DFT results

r²SCAN gives tetragonal ScFeCoB₂ in No. 119 an absolute value of the nuclear quadrupole coupling constant of boron of 0.191 MHz and a highest nuclear quadrupole resonance frequency of boron of 0.109 MHz.

r²SCAN+rVV10 predicts that monoclinic Cu₂MgTe₃ in No. 11 has a Cu 3d PDOS at EF (states/eV/Cu atom) of 0.14, a Te 5s PDOS at EF (states/eV/Te atom) of 0.010 and a Te 5p PDOS at EF (states/eV/Te atom) of 0.39.

r²SCAN predicts that trigonal Pd₂AuSe₃ in No. 164 has a D(EF) of 0.27 per eV per atom.

r²SCAN gives Zr3CoSn2 in Pnma a largest spin magnetic moment in an atom-centered sphere of 1.42 μB, a splitting between spin-up and spin-down bands averaged over the top 1 eV of filled states of 0.029 eV, an average spin splitting within 1 eV above the conduction band minimum of 0.028 eV, a maximum current spin polarization of 20 % and an energy difference E_non-AM − EAM between the most stable non-altermagnetic and altermagnetic orders of 4.4 meV per magnetic atom.

r²SCAN gives tetragonal ordered Rb₀.₅K₀.₅GaF₄ in No. 82 an electron density-of-states effective mass of 0.63 m₀, a NC (300 K) of 1.3e+19 per cm³, an energy difference between the first and second conduction bands of 2.63 eV, a hole effective mass mp* of 46 m₀, a m*_DOS,h of 31 m₀ and a valence-band effective DOS at 300 K of 4.4e+21 per cm³.

r²SCAN+rVV10 predicts that rhombohedral LaYGeSe in No. 160 has a bulk modulus B0 of 67 GPa.

r²SCAN gives orthorhombic Ca₃Zn₂ in No. 71 an average volume per atom of 28.1 Å³ per atom.

r²SCAN gives hexagonal ScZrPt₄Ga₂ in No. 187 an elastic stiffness C11 of 267 GPa, an elastic stiffness C12 of 160 GPa, an elastic stiffness C13 of 117 GPa, an elastic stiffness C33 of 275 GPa and an elastic stiffness C44 of 52.3 GPa.

r²SCAN predicts that hexagonal Nb₇Fe₃B₈ in No. 191 has a Nb 4d PDOS at EF (states/eV/Nb atom) of 0.38, a Fe 3d PDOS at EF (states/eV/Fe atom) of 0.43 and a B 2p PDOS at EF (states/eV/B atom) of 0.078.

HSE predicts that PtTeI2 in P21/m has a calculated Eg of 0.14 eV.

r²SCAN+rVV10 shifted to the HSE06 gap predicts that monoclinic Cs₃LaTb₂Te₆ in No. 12 (remark: 4f levels left out) has a calculated absorption onset relative to the band gap of 0.71 eV, a direct absorption edge (α = 10 μm⁻¹) of 2.83 eV, an α_dir(589 nm) of 0.00 per μm and a theoretical maximum power conversion efficiency of a 0.5 μm thick solar cell from direct absorption of 6.3 %.

r²SCAN predicts that cubic Ca₃Ru₄Ge₄ in No. 217 has an interband ε2 at 3 eV of 12 and an interband ε2 at 5 eV of 11.

r²SCAN shifted to the HSE06 gap predicts that KTlH2Cl4 in I422 has a no(589 nm) of 1.85 and a nc(589 nm) of 1.75.

r²SCAN gives trigonal K₃TlBe₂F₈ in No. 164 an E_f of -3.09 eV/atom.

r²SCAN predicts that orthorhombic ordered Ba₀.₅Ca₀.₅Zn₂ in No. 71 has an absolute value of the nuclear quadrupole coupling constant of calcium of 0.807 MHz, a highest nuclear quadrupole resonance frequency of calcium of 0.156 MHz, a Vzz at the Zn nucleus of 7.18 ×10²¹ V/m², an electric field gradient asymmetry η at the zinc nucleus of 0.13, an absolute value of the nuclear quadrupole coupling constant of zinc of 21.2 MHz and a highest nuclear quadrupole resonance frequency of zinc of 6.33 MHz.

r²SCAN+rVV10 gives orthorhombic Cs₂P₃ in No. 69 an average Bader charge of Cs of 0.76 e and an average Bader charge of P of -0.50 e.